Simulation summary

| crystal | space group | theory | atomisation energy per atom calculated with AFQMC [eV per atom] | relative correlation contribution to the cohesive energy [%] |
|---|---|---|---|---|
| AgAlTe2 | I-42d | AFQMC on cohesion (with the RPA's size correction) | 3.257 | 45 |
| NaZnP | P4/nmm | AFQMC on cohesion (with the RPA's size correction) | 2.48 | 51 |
| Ca2BeN2 | I4/mmm | AFQMC on cohesion (with the RPA's size correction) | 4.44 | 39.6 |
| Ca2(O2)F2 | C2/m | AFQMC on cohesion (with the RPA's size correction) | 4.98 | 32 |
| LiAlSe2 | Pna2_1 | AFQMC on cohesion (with the RPA's size correction) | 3.92 | 32 |
| Ca5P8 | C2/m | AFQMC on cohesion (with the RPA's size correction) | 3.91 | 45 |
| Mg2WO5 | Cmcm | AFQMC on cohesion (with the RPA's size correction) | 5.79 | 40 |
| HgP | R-3m | AFQMC on cohesion (with the RPA's size correction) | 2.02 | 88.6 |
| PbCd2Cl6 | P-31m | AFQMC on cohesion (with the RPA's size correction) | 2.89 | 34.2 |
| Mg2HgZnS4 | I-42m | AFQMC on cohesion (with the RPA's size correction) | 3.289 | 34 |
| BaMg2O3 | Immm | AFQMC on cohesion (with the RPA's size correction) | 5.12 | 34 |
| Na2SiTeO6 | R3 | AFQMC on cohesion (with the RPA's size correction) | 4.579 | 45 |